Calculated properties

With HSE06+D3, we obtain for SnHf2SSe5 (space group Cm, no. 8) a computed direct band gap of 1.321 eV.
Calculations on LaO2 (space group Immm, no. 71) with r2SCAN+rVV10 yield a computed direct band gap of 3.357 eV.
With HSE, we obtain for WTi2CaO8 (space group C2/m, no. 12) a computed direct band gap of 3.722 eV.
Calculations on ordered Cd0.6Hg0.4S0.6Se0.4 (100) (space group C2, no. 5) (thickness t = 9.4 Å) with GGA-PBEsol yield a computed direct band gap of 1.334 eV.
Calculations on the (110) surface of Cs2SrSn2S4 (space group C2/m) (7.9 Å film) with HISS+SOC yield a computed direct band gap of 2.429 eV.
Calculations on ordered Cd0.8Zn0.2S0.8Se0.2 (010) (space group Imm2, no. 44) (thickness t = 8.1 Å) with r²SCAN yield a computed direct band gap of 1.960 eV.
With DFT-LDA, we obtain for SnCa3Se4 (110) (space group P4/mmm, no. 123) (thickness t = 11.8 Å) a computed direct band gap of 1.546 eV.
With GGA-PBEsol, we obtain for CuGeSiP3 (010) (space group Cm, no. 8) (thickness t = 3.7 Å) a computed direct band gap of 0.996 eV.
With HSE, we obtain for CaGeO3 (11-20) (space group R-3, no. 148) (thickness t = 10.3 Å) a computed direct band gap of 4.811 eV.
Calculations on HgPb2S3 (100) (space group C2/m, no. 12) (thickness t = 6.0 Å) with HSE yield a computed direct band gap of 0.786 eV.
Calculations on ordered Cd0.8Zn0.2S0.2Se0.8 (11-20) (space group R3m, no. 160) (thickness t = 8.4 Å) with r2SCAN+D3(BJ) yield a computed direct band gap of 1.905 eV.
With DFT-LDA, we obtain for BaPtTeO6 (space group P312) a computed direct band gap of 2.202 eV.
With PBE0@PBE, we obtain for ordered Ge0.5Si0.5O2 (space group P-421m, no. 113) a computed direct band gap of 5.861 eV.
Calculations on ordered ZnSe0.2Te0.8 (010) (space group Cm, no. 8) (thickness t = 6.4 Å) with BEEF-vdW yield a computed direct band gap of 1.811 eV.
Calculations on CeLi2N2 (space group P-3m1, no. 164) with HSE yield a computed direct band gap of 2.854 eV.
Calculations on ordered CdSe0.5Te0.5 (010) (space group Pmc21, no. 26) (thickness t = 7.7 Å) with GGA-PBEsol yield a computed direct band gap of 1.016 eV.